## dissociation of RuO(Me-amd)* into Ru(Me-amd)* and O* on the Ru(10-11) surface, Me-amd: N,N'-dimethylacetamidinate
rev-vdW-DF2 results
r(Ru···O) of the scissile bond in the transition structure: 2.62 Å
ν_imag of the transition state (magnitude, slab frozen): 132 cm^-1
Bader charge on the adsorbate in the transition state (net): -1.34 e
zero-point energy correction to the forward activation energy: -0.02 eV

## reaction RuO* → Ru* + O* on Ru/Si-terminated CsCl-type RuSi(110)
rev-vdW-DF2 results
r(Ru···O) of the scissile bond in the transition structure: 2.50 Å
ν_imag of the transition state (magnitude, slab frozen): 88 cm^-1
Bader charge on the adsorbate in the transition state (net): -1.76 e
zero-point energy correction to the forward activation energy: -0.02 eV